According to DFT-HSE06, YRu in Pm-3m (-1.5% uniaxial strain along [111]) has an atomic volume of 19 A^3/atom.
At the DFT-r2SCAN level, YAg2Al2 in I4/mmm shows an atomic volume of 20 A^3/atom.
According to DFT-r2SCAN, LaYPt4Ni6 in Immm (spins ferromagnetic) (remark: doubtful) has an atomic volume of 16 A^3/atom.
According to rVV10, Ti3Cu2In3 in P-62m (-0.8% biaxial strain in the (0001) plane) has an atomic volume of 18 A^3/atom.
At the rev-vdW-DF2 level, GeSeTe in P3m1 shows an atomic volume of 25 A^3/atom.
At the DFT-HSE06 level, NaBaAgHfS4 in P-421m shows an atomic volume of 26 A^3/atom.
At the DFT-PBEsol level, Pb2Ge3C in Cm shows an atomic volume of 24 A^3/atom.
At the DFT-r2SCAN level, GaInPAs in Pmm2 (at 1 GPa) shows an atomic volume of 24 A^3/atom.